DFT results

formula	system	functional	remark	mean cation Bader charge q<sub>Bader</sub> in cation plane 1 [e]	mean cation Bader charge q<sub>Bader</sub> in cation plane 2 [e]	mean cation Bader charge q<sub>Bader</sub> in cation plane 3 [e]	mean cation Bader charge q<sub>Bader</sub> in cation plane 4 [e]	mean cation Bader charge q<sub>Bader</sub> in cation plane 5 [e]	mean cation Bader charge q<sub>Bader</sub> in cation plane 6 [e]
polar o-phase (Pca21) Hf<sub>0.5</sub>Zr<sub>0.5</sub>O<sub>2</sub> (111) layer between two grounded Pt (111) contacts	6 cation planes thick, ordered alloy, fcc Pt strained to fit the film, abrupt single-domain model, polarization counted from cubic fluorite, with 1/2 H added for each outermost cation at its top interface, polarized toward the top interface, planes counted from the interface that the polarization points away from	r2SCAN+rVV10	not checked against measurements; an electrode reconstructed	2.63	2.67	2.67	2.67	2.67	2.58